Calculated properties

| Crystal | Symmetry | Case | Method | Result |
|---|---|---|---|---|
| Al3KP4Sn | #186 | - | r2SCAN+rVV10 | shear elastic modulus 38 GPa; modulus of elasticity 96 GPa |
| (20-21) Al9Co2Yb surface | #191 | NM calculation | DFT (r2SCAN) | surface energy σ 1.34 J/m2 |
| MgAl4SiP6 | I212121 | - | DFT (r2SCAN) | ρ 2.33 g/cm3; energy above the convex hull of competing phases 22 meV/atom; E_coh 4.08 eV/atom |
| CoFe2Pt | #123 | - | DFT (r2SCAN) | K0 206 GPa |
| Nb3O6Sc | #193 | - | r2SCANh, of the electrons alone, at long wavelengths | Δn 1.179; real part of the refractive index 2.995 |
| Cu3Ti2 | #139 | - | DFT (r2SCAN) | shear elastic modulus 56 GPa; modulus of elasticity 149 GPa |
| AgBiS2 | C2/c | - | DFT (r2SCAN) | K0 29 GPa |
| B12Ta5 | #166 | - | DFT (r2SCAN) | ρph(300 K) along the best-conducting direction (r2SCAN) 12.30 micro-ohm cm; resistivity ratio of the least conductive to the most conductive direction at the r2SCAN level 1.40; r2SCAN electron-phonon resistivity at 77 K in the Ziman approximation 1.22 micro-ohm cm; temperature coefficient of resistivity (TCR) due to electron-phonon scattering at 300 K, calculated with r2SCAN 0.478 % per K; Drude momentum relaxation time at T = 300 K calculated with r²SCAN 24.9 fs; r2SCAN plasma frequency 3.80 eV |
| BaPdF4 | Cmc21 | - | r2SCAN+rVV10 | volume per atom 16.0 Å³ per atom |
| MgZn3GaAsSe4 | R3m | - | DFT (r2SCAN) | volume per atom 23.4 Å³ per atom |
| Cr2FO3 | #31 | - | DFT (r2SCAN) | ρ 4.77 g/cm3; energy above the convex hull of competing phases 18 meV/atom; E_coh 5.17 eV/atom |
| Se5SiTeW2 | #3 | - | an independent-particle absorption spectrum (r2SCAN+rVV10, shifted to HSE06's gap) | calculated absorption onset relative to the band gap 0.00 eV; refractive-index anisotropy at 589 nm 0.905; index of refraction n for 589 nm light 3.34 |